Calculations on the elementary step IrCl(CO)₃* → Ir(CO)₃* + Cl* on NH-covered Ir(111) with 5.8 preadsorbed NH per nm² (1.03 nm² surface supercell) with harmonic transition-state theory on optB88-vdW//rev-vdW-DF2 (remark: the same calculation in rev-vdW-DF2 missed its lab check on clean surfaces' barriers; a bond is so stretched that an adsorbate may be little more than its pieces; the layer rearranges into a higher form than its reference, and a lower one may exist; the saddle has no imaginary mode on a rigid slab; may be too fast, as any rise to the separated fragments isn't counted) yield a log10 of the forward rate constant in s⁻¹ (200 °C) of 8.6, a log10 of the forward rate constant in s⁻¹ (300 °C) of 9.3 and a log10 of the forward rate constant in s⁻¹ (400 °C) of 9.8.

With harmonic transition-state theory on optB88-vdW//rev-vdW-DF2, we obtain for the reaction Mo(PhEt)2* → Mo(PhEt)* + PhEt* on Mo(321) precovered with 7.8 H per nm² (1.67 nm² cell, PhEt: ethylbenzene) (remark: the same calculation in rev-vdW-DF2 missed its lab check on clean surfaces' barriers; an adsorbate's ring lies on the surface, and has nearly left its metal; DFT didn't follow the whole path; may be too fast, as any rise to the separated fragments isn't counted) a log10 of the forward rate constant in s⁻¹ (200 °C) of 9.2, a log10 of the forward rate constant in s⁻¹ (300 °C) of 9.9 and a log10 of the forward rate constant in s⁻¹ (400 °C) of 10.4.

Calculations on the conversion of adsorbed Hf(NH)Cl₃ and adsorbed hydrogen into adsorbed Hf(NH)Cl₂ and adsorbed HCl on Hf/N-terminated HfN(100) with harmonic transition-state theory on r²SCAN+rVV10//rev-vdW-DF2 (remark: the same calculation in rev-vdW-DF2 missed its lab check on barriers; freeing the products takes more than this barrier; the path's real top is probably higher; only an estimate, as no saddle converged; a reactant or product has no intact minimum) yield a log10 of the forward rate constant in s⁻¹ (200 °C, per site at unit coverages) of -22.9, a log10 of the forward rate constant in s⁻¹ (300 °C, per site at unit coverages) of -16.4 and a log10 of the forward rate constant in s⁻¹ (400 °C, per site at unit coverages) of -11.8.

With harmonic transition-state theory on optB88-vdW//rev-vdW-DF2, we obtain for the reaction Mo(Cp)* + H* → Mo* + CpH* on Si-terminated Mo5Si3(110) (remark: the same calculation in rev-vdW-DF2 missed its lab check on barriers) a log10 of the forward rate constant in s⁻¹ (200 °C, per site at unit coverages) of -26.4, a log10 of the forward rate constant in s⁻¹ (300 °C, per site at unit coverages) of -19.6, a log10 of the forward rate constant in s⁻¹ (400 °C, per site at unit coverages) of -14.7 and a log10 of the backward rate constant in s⁻¹ (300 °C, per site at unit coverages) of 1.8.

With harmonic transition-state theory on rev-vdW-DF2, we obtain for the reaction Mo(C6H6)2* → Mo(C6H6)* + C6H6* on Si-terminated tetragonal MoSi2(112) precovered with 1.2 C6H6 per nm² (1.65 nm² surface supercell) (remark: this method missed its lab check on clean surfaces' barriers; an adsorbed state may be short-lived; the path may rise further; only an estimate, as no saddle converged; may be too fast, as any rise to the separated fragments isn't counted) a log10 of the forward rate constant in s⁻¹ (200 °C) of 11.6, a log10 of the forward rate constant in s⁻¹ (300 °C) of 11.7 and a log10 of the forward rate constant in s⁻¹ (400 °C) of 11.7.

With harmonic transition-state theory on optB88-vdW//rev-vdW-DF2, we obtain for CHCHCHCHCC* dissociation to CCHCHCHCC* + H* at the (100) surface of rhodium (remark: the same calculation in rev-vdW-DF2 missed its lab check on barriers) a log10 of the forward rate constant in s⁻¹ (200 °C) of 6.9, a log10 of the forward rate constant in s⁻¹ (300 °C) of 8.0, a log10 of the forward rate constant in s⁻¹ (400 °C) of 8.9 and a log10 of the backward rate constant in s⁻¹ (300 °C, per site at unit coverages) of 5.3.

Calculations on the reaction CoH* + H* → Co* + H2* on Co(0001) with harmonic transition-state theory on rev-vdW-DF2 (remark: this method missed its lab check on barriers; the saddle is only one stage's, and another may be higher; DFT didn't follow the whole path) yield a log10 of the forward rate constant in s⁻¹ (300 °C, per site at unit coverages) of 5.5 and a log10 of the forward rate constant in s⁻¹ (400 °C, per site at unit coverages) of 6.8.

Calculations on loss of a C atom from CHC(C)CHCHC* to the Al-terminated Ni₂Al₃(101̄1) surface, leaving CHCCHCHC* + C* with harmonic transition-state theory on optB88-vdW//rev-vdW-DF2 (remark: the same calculation in rev-vdW-DF2 missed its lab check on barriers) yield a log10 of the forward rate constant in s⁻¹ (200 °C) of 1.8, a log10 of the forward rate constant in s⁻¹ (300 °C) of 3.7, a log10 of the forward rate constant in s⁻¹ (400 °C) of 5.1 and a log10 of the backward rate constant in s⁻¹ (300 °C, per site at unit coverages) of -4.1.

With harmonic transition-state theory on rev-vdW-DF2, we obtain for the reaction ZrF4* + AlCl3* → AlCl3F* + ZrF3* on Al-terminated D023-ZrAl3(110) (remark: this method missed its lab check on barriers) a log10 of the forward rate constant in s⁻¹ (200 °C, per site at unit coverages) of 0.2, a log10 of the forward rate constant in s⁻¹ (300 °C, per site at unit coverages) of 2.4, a log10 of the forward rate constant in s⁻¹ (400 °C, per site at unit coverages) of 4.1 and a log10 of the backward rate constant in s⁻¹ (300 °C, per site at unit coverages) of 10.2.

Calculations on the reaction Cu(Me-amd)* → Cu(CH3NC(CH3)NCH2)* + H* on Al-terminated θ-CuAl2(001) precovered with 15.7 Al per nm² (1.46 nm² cell, Me-amd: N,N'-dimethylacetamidinate) with harmonic transition-state theory on rev-vdW-DF2 (remark: this method missed its lab check on clean surfaces' barriers; the surface itself rearranges; an adsorbed state may be short-lived; no saddle was found on the path; may be too fast, as any rise to the separated fragments isn't counted) yield a log10 of the forward rate constant in s⁻¹ (200 °C) of -1.3, a log10 of the forward rate constant in s⁻¹ (300 °C) of 1.3 and a log10 of the forward rate constant in s⁻¹ (400 °C) of 3.1.

With harmonic transition-state theory on r²SCAN+rVV10//rev-vdW-DF2, we obtain for the fragmentation of adsorbed Ti(CH₃)Cl₃ into adsorbed Ti(CH₃)Cl₂ and one chlorine adatom on the Si-terminated (111) face of C54 TiSi₂ precovered with hydrogen at an areal density of 17.6 atoms/nm² (1.36 nm² surface supercell) (remark: the same calculation in rev-vdW-DF2 missed its lab check on clean surfaces' barriers; the surface itself rearranges; the layer rearranges into a higher form than its reference, and a lower one may exist; it may split as it lands; the layer has a lower arrangement that the search missed; the barrier may be far too high, as the path may not begin at the reactant's lowest pose; the saddle has no imaginary mode on a rigid slab; the search may have missed a lower arrangement of the layer; may include a further rebuilding of the surface; may be too fast, as any rise to the separated fragments isn't counted) a log10 of the forward rate constant in s⁻¹ (200 °C) of 2.0, a log10 of the forward rate constant in s⁻¹ (300 °C) of 4.1 and a log10 of the forward rate constant in s⁻¹ (400 °C) of 5.7.

With harmonic transition-state theory on RPBE//rev-vdW-DF2, we obtain for CH₃CCH₃* → CH₃CCH₂* + H*, Al/Cu-terminated η2-CuAl(001), axes b < c < a a log10 of the forward rate constant in s⁻¹ (200 °C) of 3.5, a log10 of the forward rate constant in s⁻¹ (300 °C) of 5.3, a log10 of the forward rate constant in s⁻¹ (400 °C) of 6.6 and a log10 of the backward rate constant in s⁻¹ (300 °C, per site at unit coverages) of 6.1.

Calculations on the reaction SiH2Cl2* → SiH2Cl* + Cl* on Si-terminated PtSi(011) (axes b < a < c) precovered with 3.8 CH2CHCH2 per nm² (1.58 nm² cell) with harmonic transition-state theory on optB88-vdW//rev-vdW-DF2 (remark: the same calculation in rev-vdW-DF2 missed its lab check on clean surfaces' barriers; the barrier may be too high, as the path starts above the reactants' lowest state; the layer rearranges into a higher form than its reference, and a lower one may exist) yield a log10 of the forward rate constant in s⁻¹ (200 °C) of 0.3, a log10 of the forward rate constant in s⁻¹ (300 °C) of 2.3, a log10 of the forward rate constant in s⁻¹ (400 °C) of 3.7, a log10 of the backward rate constant in s⁻¹ (300 °C, per site at unit coverages) of -3.9 and a log10 of the reaction probability per collision from the gas (300 °C, if the layer doesn't block it) of -8.8.

With harmonic transition-state theory on RPBE//rev-vdW-DF2, we obtain for the reaction Ru(dmpd)2* + O* → Ru(CH3C(CH2)CHC(CH2)CH2)(dmpd)* + OH* on Ru(10-15) precovered with 5.9 O per nm² (1.69 nm² cell, dmpd: 2,4-dimethylpentadienyl) (remark: the layer rearranges into a higher form than its reference, and a lower one may exist; the search may have missed a lower arrangement of the layer; may be too fast, as any rise to the separated fragments isn't counted) a log10 of the forward rate constant in s⁻¹ (200 °C, per site at unit coverages) of 2.1, a log10 of the forward rate constant in s⁻¹ (300 °C, per site at unit coverages) of 4.0 and a log10 of the forward rate constant in s⁻¹ (400 °C, per site at unit coverages) of 5.4.

Calculations on the bond scission of adsorbed CHNH₂ that gives NH₂* and CH* on the Al-terminated (100) surface of NiAl with harmonic transition-state theory on optB88-vdW//rev-vdW-DF2 (remark: the same calculation in rev-vdW-DF2 missed its lab check on barriers) yield a log10 of the forward rate constant in s⁻¹ (200 °C) of 6.0, a log10 of the forward rate constant in s⁻¹ (300 °C) of 7.4, a log10 of the forward rate constant in s⁻¹ (400 °C) of 8.4 and a log10 of the backward rate constant in s⁻¹ (300 °C, per site at unit coverages) of -6.3.

With harmonic transition-state theory on RPBE//rev-vdW-DF2, we obtain for the reaction SiH3CH3* → CH3* + SiH3* on Ni-terminated δ-Ni2Si(100) (axes b < a < c) precovered with 2.9 PF3 per nm² (1.05 nm² cell) (remark: it may split as it lands; the barrier may be too high, as the path starts above the reactants' lowest state; the layer rearranges into a higher form than its reference, and a lower one may exist) a log10 of the forward rate constant in s⁻¹ (200 °C) of -5.0, a log10 of the forward rate constant in s⁻¹ (300 °C) of -2.0 and a log10 of the forward rate constant in s⁻¹ (400 °C) of 0.2.

Calculations on the reaction Ru(EtCp)2* → Ru(EtCp)* + (EtCp)* on Al-terminated RuAl(100) precovered with 1.2 (EtCp) per nm² (1.61 nm² surface supercell) with harmonic transition-state theory on optB88-vdW//rev-vdW-DF2 (remark: the same calculation in rev-vdW-DF2 missed its lab check on clean surfaces' barriers; the barrier may be too high, as the path starts above the reactants' lowest state; the layer rearranges into a higher form than its reference, and a lower one may exist; the search may have missed a lower arrangement of the layer; the saddle is mainly another motion than the bond's breaking; may be too fast, as any rise to the separated fragments isn't counted) yield a log10 of the forward rate constant in s⁻¹ (200 °C) of -12.5, a log10 of the forward rate constant in s⁻¹ (300 °C) of -8.0, a log10 of the forward rate constant in s⁻¹ (400 °C) of -4.9 and a log10 of the reaction probability per collision from the gas (300 °C, if the layer doesn't block it) of -16.2.

With harmonic transition-state theory on r²SCAN+rVV10//rev-vdW-DF2, we obtain for the reaction SiOC(CH3)(CHC(CH3)(O))* → acac* + Si* on Co/Si-terminated CoSi2(110) (acac: acetylacetonate) (remark: the same calculation in rev-vdW-DF2 missed its lab check on barriers) a log10 of the forward rate constant in s⁻¹ (200 °C) of 6.2, a log10 of the forward rate constant in s⁻¹ (300 °C) of 7.2, a log10 of the forward rate constant in s⁻¹ (400 °C) of 7.9 and a log10 of the backward rate constant in s⁻¹ (300 °C, per site at unit coverages) of 6.0.

Calculations on SiHI₂(ads) → SiI₂(ads) + H(ads) on Mo₃Si(110) (Si termination, Si precoverage 11.8 nm⁻²) (1.35 nm² surface supercell) with harmonic transition-state theory on optB88-vdW//rev-vdW-DF2 (remark: the same calculation in rev-vdW-DF2 missed its lab check on clean surfaces' barriers) yield a log10 of the forward rate constant in s⁻¹ (200 °C) of 5.1, a log10 of the forward rate constant in s⁻¹ (300 °C) of 6.4 and a log10 of the forward rate constant in s⁻¹ (400 °C) of 7.4.

With harmonic transition-state theory on r²SCAN+rVV10//rev-vdW-DF2, we obtain for the reaction H2* → 2 H* on Si-terminated NiSi2(111) precovered with 13.0 Ni per nm² (1.15 nm² cell) (remark: the same calculation in rev-vdW-DF2 missed its lab check on clean surfaces' barriers) a log10 of the forward rate constant in s⁻¹ (200 °C) of 8.4, a log10 of the forward rate constant in s⁻¹ (300 °C) of 9.1, a log10 of the forward rate constant in s⁻¹ (400 °C) of 9.6, a log10 of the backward rate constant in s⁻¹ (300 °C, per site at unit coverages) of 10.6 and a log10 of the reaction probability per collision from the gas (300 °C) of -0.1.

With harmonic transition-state theory on RPBE//rev-vdW-DF2, we obtain for *MoO(NH₂)Cl₃ + *H → *MoO(NH₂)Cl₂ + *HCl over Mo/N-terminated β-phase Mo₂N(001) (remark: a much lower path may exist; the path's real top is probably higher; only an estimate, as no saddle converged) a log10 of the forward rate constant in s⁻¹ (200 °C, per site at unit coverages) of -38.6, a log10 of the forward rate constant in s⁻¹ (300 °C, per site at unit coverages) of -29.5, a log10 of the forward rate constant in s⁻¹ (400 °C, per site at unit coverages) of -23.1 and a log10 of the backward rate constant in s⁻¹ (300 °C, per site at unit coverages) of -20.2.